[HISS] Ca2La2Ag8Si7Ge [Imma, no. 74], two widely spaced dopants (remark: doubtful: it includes the strain energy of another functional's geometry): E(pair) − E(isolated defects) = -0.003 eV
[HSE] La8Sb2Se5S [Fmmm, no. 69], two solute atoms near each other (remark: doubtful: it includes the strain energy of another functional's geometry): E(pair) − E(isolated defects) = -0.019 eV
[PET-OMat-S (machine-learned potential)] Sr3Sn12P2Se13 [P1, no. 1], two solute atoms near each other (remark: doubtful: the cells may differ in a second way, such as a distortion that only some of them made, so their differences needn't come from the stated change): E(pair) − E(isolated defects) = 0.002 eV
[HSE] Ti2V13W12 [Cm, no. 8], two widely spaced dopants (remark: doubtful: it includes the strain energy of another functional's geometry): E(pair) − E(isolated defects) = -0.262 eV